Calculated properties

r2SCAN+rVV10 run on anatase TiO2:Pb,F (1 Pb replacing Ti, 2 F replacing O, 8-formula-unit cell), lowest in energy of the arrangements tried, relaxed to σij = 0, P-42m space group (remark: not checked against measurements) finished: shortest lattice constant = 3.788 Å, middle lattice constant = 3.788 Å, longest lattice constant = 10.560 Å, volume per formula unit = 37.88 Å³, largest displacement from an ideal site = 0.90 Å
r2SCAN+rVV10 run on Ti-site co-substituted α-PbO2-type TiO2 (2 Sc + 2 Ta, 8-f.u. cell), lowest in energy of the arrangements tried, relaxed to σij = 0, P-1 space group (remark: not checked against measurements; the α-PbO2-type cell's phonons weren't tested) finished: shortest lattice constant = 4.659 Å, middle lattice constant = 4.999 Å, longest lattice constant = 5.584 Å, volume per formula unit = 32.51 Å³, largest displacement from an ideal site = 0.21 Å
r2SCAN+rVV10 run on brookite TiO2 with 1 Ti replaced by Ge in a cell of 16 formula units, sp. gr. P1, zero external stress (remark: not checked against measurements; the brookite cell's phonons weren't tested) finished: shortest lattice constant = 5.121 Å, middle lattice constant = 5.427 Å, longest lattice constant = 9.143 Å, volume per formula unit = 31.76 Å³, largest displacement from an ideal site = 0.08 Å
r2SCAN+rVV10 run on Ti-site co-substituted α-PbO2-type TiO2 (1 Ca + 2 Ta, 16-f.u. cell), stress-free C2 structure, lowest-energy arrangement identified (remark: not checked against measurements; the α-PbO2-type cell's phonons weren't tested) finished: shortest lattice constant = 4.601 Å, middle lattice constant = 4.955 Å, longest lattice constant = 5.545 Å, volume per formula unit = 31.60 Å³, largest displacement from an ideal site = 0.34 Å
r2SCAN+rVV10 run on anatase TiO2 co-doped with 2 In and 1 Mo on Ti sites per 8 formula units, stress-free P1 structure, lowest-energy arrangement identified (remark: not checked against measurements) finished: shortest lattice constant = 3.778 Å, middle lattice constant = 3.806 Å, longest lattice constant = 10.212 Å, volume per formula unit = 36.66 Å³, largest displacement from an ideal site = 0.70 Å
r2SCAN+rVV10 run on α-PbO2-type TiO2 with 2 Nd substituted for Ti and 1 O vacancy per 8 formula units, stress-free P1 structure, lowest-energy arrangement identified (remark: not checked against measurements; the α-PbO2-type cell is probably only metastable; the α-PbO2-type cell is partly reconstructed; the α-PbO2-type cell's phonons weren't tested) finished: shortest lattice constant = 4.753 Å, middle lattice constant = 5.185 Å, longest lattice constant = 5.549 Å, volume per formula unit = 34.05 Å³, largest displacement from an ideal site = 1.03 Å
r2SCAN+rVV10 run on α-PbO2-type TiO2 with 1 Sc for Ti and 1 P for Ti in 8 formula units, lowest arrangement found, stress-free, space group P1 (remark: not checked against measurements; the α-PbO2-type cell is partly reconstructed; the α-PbO2-type cell's phonons weren't tested) finished: shortest lattice constant = 4.590 Å, middle lattice constant = 4.801 Å, longest lattice constant = 5.570 Å, volume per formula unit = 30.68 Å³, largest displacement from an ideal site = 0.58 Å
r2SCAN+rVV10 run on anatase TiO2 with 2 W for Ti and 1 Ti vacancy in 8 formula units, lowest arrangement found, stress-free, space group P2 (remark: not checked against measurements) finished: shortest lattice constant = 3.822 Å, middle lattice constant = 3.822 Å, longest lattice constant = 9.328 Å, volume per formula unit = 34.05 Å³, largest displacement from an ideal site = 0.33 Å
r2SCAN+rVV10 run on α-PbO2-type TiO2 with 2 B substituted for Ti and 1 O vacancy per 12 formula units, stress-free P1 structure, lowest-energy arrangement identified (remark: not checked against measurements; the α-PbO2-type cell's phonons weren't tested) finished: shortest lattice constant = 4.626 Å, middle lattice constant = 4.820 Å, longest lattice constant = 5.446 Å, volume per formula unit = 30.36 Å³, largest displacement from an ideal site = 1.18 Å
r2SCAN+rVV10 run on anatase TiO2:Ga (2 Ga replacing Ti, 1 O vacancy, 8-formula-unit cell), lowest in energy of the arrangements tried, relaxed to σij = 0, C2/m space group (remark: not checked against measurements; the anatase cell is probably only metastable) finished: shortest lattice constant = 3.590 Å, middle lattice constant = 3.835 Å, longest lattice constant = 10.115 Å, volume per formula unit = 34.65 Å³, largest displacement from an ideal site = 1.24 Å
r2SCAN+rVV10 run on ilmenite modification of CdHfO3, fully relaxed, space group R-3 (remark: not checked against measurements; the ilmenite-type cell's phonons weren't tested) finished: shortest lattice constant = 5.507 Å, middle lattice constant = 5.507 Å, longest lattice constant = 14.847 Å, volume per formula unit = 64.98 Å³, largest displacement from an ideal site = 0.07 Å
r2SCAN+rVV10 run on N-doped anatase TiO2 (2 N on O sites and 1 O vacancy per 16 formula units), unstressed, most stable arrangement identified, Pm space group (remark: not checked against measurements) finished: shortest lattice constant = 3.755 Å, middle lattice constant = 3.790 Å, longest lattice constant = 9.690 Å, volume per formula unit = 34.47 Å³, largest displacement from an ideal site = 1.80 Å
r2SCAN+rVV10 run on TiO2 (anatase, 8 f.u. cell, 6 Zr in place of Ti), one quasirandom arrangement, vanishing stress tensor, sp. gr. P-1 (remark: not checked against measurements) finished: shortest lattice constant = 3.942 Å, middle lattice constant = 3.945 Å, longest lattice constant = 10.425 Å, volume per formula unit = 40.53 Å³, largest displacement from an ideal site = 0.21 Å
r2SCAN+rVV10 run on anatase TiO2 supercell of 8 formula units containing 1 substitutional Be (Ti site) and 1 interstitial Be, stress-free P1 structure, lowest-energy arrangement identified (remark: not checked against measurements) finished: shortest lattice constant = 3.768 Å, middle lattice constant = 3.799 Å, longest lattice constant = 9.493 Å, volume per formula unit = 33.97 Å³, largest displacement from an ideal site = 0.83 Å
r2SCAN+rVV10 run on α-PbO2-type TiO2 with 1 Sc for Ti and 1 F for O in 8 formula units, lowest arrangement found, stress-free, space group P1 (remark: not checked against measurements; the α-PbO2-type cell's phonons weren't tested) finished: shortest lattice constant = 4.573 Å, middle lattice constant = 4.934 Å, longest lattice constant = 5.527 Å, volume per formula unit = 31.17 Å³, largest displacement from an ideal site = 0.18 Å
r2SCAN+rVV10 run on α-PbO2-type TiO2 with 1 Ca for Ti and 2 F for O in 8 formula units, lowest arrangement found, stress-free, space group P1 (remark: not checked against measurements; the α-PbO2-type cell's phonons weren't tested) finished: shortest lattice constant = 4.648 Å, middle lattice constant = 4.975 Å, longest lattice constant = 5.591 Å, volume per formula unit = 32.32 Å³, largest displacement from an ideal site = 0.34 Å